amorphous In-Ga oxide (In:Ga = 1:5), Ga atom (bonded to 4 O; 2.79 Å from the defect) at interstitial H (charge +1; as a hydroxyl; nearest metals Ga at 2.2 Å, Ga at 2.5 Å, In at 2.6 Å, Ga at 2.8 Å and Ga at 3.0 Å)
functional: r2SCAN meta-GGA
remark: such values missed their lab check; a learned potential made the glass; the sign means little, as η is near 1
⁷¹Ga quadrupole coupling constant (C_Q): 12.9 MHz
EFG tensor asymmetry: 0.93

gallium zinc oxide (amorphous, 2 Ga per 1 Zn), Ga atom (bonded to 5 O; to 4 O without the defect; 3.93 Å from the defect) at an O vacancy (charge 0; the missing O was bonded to 2 Ga and 2 Zn; nearest metals Zn at 2.1 Å, Ga at 2.2 Å, Ga at 2.2 Å, Zn at 2.3 Å and Ga at 3.5 Å)
functional: HSE06 on r²SCAN geometries
remark: such values missed their lab check; a learned potential made the glass; the sign means little, as η is near 1
⁷¹Ga quadrupole coupling constant (C_Q): -14.4 MHz

gallium zinc oxide (amorphous, 1 Ga per 1 Zn), Ga atom (with a share of the trapped electrons; neighbours O at 1.87, 1.90 and 1.93 Å; nearest metal Zn at 2.43 Å; 4.28 Å from the defect) at an O vacancy holding one H (charge -1; as H on metal; the missing O was bonded to 1 Ga and 3 Zn; nearest metals Zn at 1.7 Å, Zn at 1.9 Å, Ga at 2.2 Å, Zn at 2.6 Å and Ga at 3.2 Å)
functional: HSE06 on r²SCAN geometries
remark: such values missed their lab check; a learned potential made the glass; metals trap two of the electrons
⁷¹Ga quadrupole coupling constant (C_Q): -24.1 MHz
EFG tensor asymmetry: 0.49

indium gallium oxide (amorphous, 1 In per 2 Ga), Ga atom (bonded to 5 O; 3.36 Å from the defect) at an O vacancy (charge 0; the missing O was bonded to 1 In and 2 Ga; nearest metals Ga at 1.6 Å, In at 1.7 Å, Ga at 1.9 Å, Ga at 3.0 Å and Ga at 3.4 Å)
functional: HSE06 on r²SCAN geometries
remark: such values missed their lab check; a learned potential made the glass
⁷¹Ga quadrupole coupling constant (C_Q): 12.1 MHz